Computed values

NpNi2Si2 (#139) was studied in r²SCAN, where its magnetic moment equals 0.00 Bohr magnetons per atom. Co4PtCu (P-6) was studied in r2SCAN+SOC, where its magnetic moment equals 1.30 Bohr magnetons per atom.